- Cu on Cu(111) by thermal ALD, Cu(P(CH3)3)(acac)/NH3, doses: 10 Pa for 2 s then 100 Pa for 10 s, with 5 s purges, acac: acetylacetonate: a mean-field microkinetic model on r²SCAN+rVV10//rev-vdW-DF2 (worse than guessing on published processes) (remark: this model missed its lab check; the model has no sink for the precursor's carbon, so any that stays limits growth; self-limited growth, with solid C favoured; growth that counts as self-limited may still rise with the dose) net Cu GPC at 400 °C 1.7 atoms/nm²